First-principles data

| formula | symmetry | case | method | remark | result |
|---|---|---|---|---|---|
| Ti2CSn MAX phase | - | neutral carbon self-interstitial, +1.6% biaxial strain in the (0001) plane of the ordered structure, 32-atom supercell, referenced to the pure elements | PET-OMAD-S (machine-learned potential) | - | formation energy 2.2 eV |
| GeSi5 | Imm2 | (010) surface, 17.4 Å film, hydrogen-capped | PBE0@PBE | - | ionization energy 5.2 eV |
| GeO2 | - | (001) slab, thickness ≈ 11 Å, S substituted for the outermost O | PBEsol | - | ionization energy 6.6 eV |
| Sb2Se2Te | - | neutral vacancy on the antimony sublattice in a sheet, simulation box of 35 atoms | LDA | doubtful | work function 5.8 eV |
| trigonal AlGaInP3 | P3m1, No. 156 | +1% biaxial strain in the (0001) plane, indexed on the ordered cell | r²SCAN0 | - | calculated widest gap near the Fermi level 2.850 eV; calculated gap between filled and empty levels 2.850 eV |
| monoclinic MoWS2Se2 | Cm, No. 8 | neutral tungsten antisite on the molybdenum site (next to 5 S and 1 Se), supercell size: 24 atoms, reference: pure elements | PET-OMat-S (machine-learned potential) | doubtful: it includes the strain energy of another functional's geometry | formation energy 0.3 eV |
| AgInSn | Cm | (010) surface, 10.6 Å film | PBE | - | surface energy 0.4 J/m² |
| rock-salt ZrN (001) surface | Fm-3m, No. 225 | thickness t = 9.2 Å | PBE | - | mean distance to the nearest neighbour 2.220 Å; distance between the film's outermost nuclei 6.966 Å; shortest distance between two atoms 2.141 Å |
| InGa2Al2As5 | R3m | (11-20) surface, 6.1 Å film | PBEsol | - | electron affinity 4.9 eV |
| tetragonal Ti2ZrN3 | I4/mmm, No. 139 | titanium-site manganese, site fraction 1/10 | PBE | - | lattice constant a 3.111 Å; lattice constant c 13.16 Å; mean distance from the doped site to its 6 nearest neighbours 2.248 Å; change in volume per atom 0.347 % |
| tetragonal Al4CuRu | I422, No. 97 | neutral vacancy on the ruthenium sublattice, simulation box of 24 atoms | PBE | - | density of states within about 0.4 eV of the Fermi level 0.437 states/eV per atom |
| rhombohedral Ge3Si | R-3m, No. 166 | neutral germanium antisite on the silicon site, simulation box of 72 atoms | PBE | - | mean outward shift of the defect site's first shell of neighbours 0.044 Å; largest shift of a host atom 0.046 Å |